cubic BrClLi<sub>2</sub> in Fd-3m, No. 227 by PET-MAD-S 1.6+D3(BJ) (machine-learned potential) -> energy per atom referenced to the P4/mmm atomic arrangement -6.809 meV/atom
ZrNbN2 in R-3m by optB86b-vdW (remark: doubtful: it includes the strain energy of another functional's geometry) -> energy per atom referenced to the P4/mmm atomic arrangement -24.23 meV/atom
rhombohedral GaN<sub>2</sub>Sc in R-3m, No. 166 by DFT-HSE06 (remark: doubtful: it includes the strain energy of another functional's geometry) -> energy per atom referenced to the P4/mmm atomic arrangement -58.51 meV/atom